First-principles data

| Formula | Space group | Case | Functional | Remark | Result |
|---|---|---|---|---|---|
| IrCo | No. 164 | (101̄1) surface plane, 8.8 Å film | GGA-PBEsol | - | electronic DOS in a window of about ±0.2 eV centered on the Fermi energy 1.214 states/eV per atom; spin polarization around the Fermi energy -12.52 %; maximum site-projected spin moment 1.893 μB |
| Ca₂GaAl₂ | No. 12 | - | r2SCAN+SOC | - | electronic DOS in a window of about ±0.2 eV centered on the Fermi energy 0.409 states/eV per atom |
| LaRhGa | P4/nmm | - | r²SCAN | - | electronic DOS in a window of about ±0.2 eV centered on the Fermi energy 0.750 states/eV per atom |
| Y₃Ag₂Al | No. 164 | - | HSE | - | electronic DOS in a window of about ±0.2 eV centered on the Fermi energy 0.576 states/eV per atom |
| ThOsSi₃ | No. 107 | (100) surface plane, 6.3 Å film | GGA-PBEsol | - | electronic DOS in a window of about ±0.2 eV centered on the Fermi energy 0.403 states/eV per atom |
| Ta8Nb | I4/mmm | (110) surface, 13.9 Å film | mBEEF | - | electronic DOS in a window of about ±0.2 eV centered on the Fermi energy 1.360 states/eV per atom |
| ScPdSi | No. 187 | (112̄0) surface plane, 10.6 Å film | r²SCAN | doubtful: the cells may differ in a second way, such as a distortion that only some of them made, so their differences needn't come from the stated change | electronic DOS in a window of about ±0.2 eV centered on the Fermi energy 0.424 states/eV per atom |
| Hf₂NiGe₂ | No. 12 | (010) surface plane, 5.9 Å film | BLYP | - | electronic DOS in a window of about ±0.2 eV centered on the Fermi energy 0.862 states/eV per atom |
| PtPd₅ | No. 12 | (010) surface plane, 4.1 Å film | r2SCAN+SOC | - | electronic DOS in a window of about ±0.2 eV centered on the Fermi energy 2.337 states/eV per atom |
| Mg₅Rh₄In | No. 123 | (110) surface plane, 6.6 Å film | GGA-PBEsol | doubtful | electronic DOS in a window of about ±0.2 eV centered on the Fermi energy 0.757 states/eV per atom |
| HfZr₂ | No. 191 | (112̄0) surface plane, 9.9 Å film | LDA (VWN) | - | electronic DOS in a window of about ±0.2 eV centered on the Fermi energy 1.393 states/eV per atom |
| tantalum heminitride | No. 162 | - | N12 | - | electronic DOS in a window of about ±0.2 eV centered on the Fermi energy 0.342 states/eV per atom |
| CoNi₄ | No. 87 | (001) surface plane, 5.2 Å film | r2SCAN+rVV10 | - | electronic DOS in a window of about ±0.2 eV centered on the Fermi energy 1.137 states/eV per atom; spin polarization around the Fermi energy -75.28 %; maximum site-projected spin moment 2.162 μB |
| CuPtSb | No. 64 | (010) surface plane, 12.0 Å film | r2SCAN+D3(BJ) | - | electronic DOS in a window of about ±0.2 eV centered on the Fermi energy 0.496 states/eV per atom |
| FeNi₅ | No. 123 | (110) surface plane, 6.9 Å film | HSE | - | electronic DOS in a window of about ±0.2 eV centered on the Fermi energy 0.188 states/eV per atom; spin polarization around the Fermi energy 15.91 %; maximum site-projected spin moment 3.417 μB |
| BaCu₂Si | No. 59 | (010) surface plane, 13.1 Å film | rev-vdW-DF2 | - | electronic DOS in a window of about ±0.2 eV centered on the Fermi energy 0.401 states/eV per atom |
| As₃Se₄ | No. 166 | - | HISS | - | electronic DOS in a window of about ±0.2 eV centered on the Fermi energy 0.374 states/eV per atom |
| Si2Te | Cmcm | sheet, 2 layers | LDA | - | electronic DOS in a window of about ±0.2 eV centered on the Fermi energy 0.146 states/eV per atom |
| AgInSn₂ | No. 123 | - | OFR2 | - | electronic DOS in a window of about ±0.2 eV centered on the Fermi energy 0.412 states/eV per atom; avg. Fermi velocity vF 9.299 10⁵ m/s |
| Y2Rh3Si | P63/mmc | (10-10) surface, 4.7 Å film | optB88-vdW | - | electronic DOS in a window of about ±0.2 eV centered on the Fermi energy 0.935 states/eV per atom |
| MgZr₃Pt₂PdIn₂ | No. 38 | - | v2-sregTM | - | electronic DOS in a window of about ±0.2 eV centered on the Fermi energy 0.457 states/eV per atom |
| HgSn₃SbAs | No. 11 | (010) surface plane, 6.1 Å film | GGA-PBEsol | - | electronic DOS in a window of about ±0.2 eV centered on the Fermi energy 0.343 states/eV per atom |
| PdTeSe | No. 11 | (010) surface plane, 7.8 Å film | GGA-PBEsol | - | electronic DOS in a window of about ±0.2 eV centered on the Fermi energy 0.555 states/eV per atom |
| Mg₅In | No. 155 | - | GGA-PBEsol | - | electronic DOS in a window of about ±0.2 eV centered on the Fermi energy 0.432 states/eV per atom |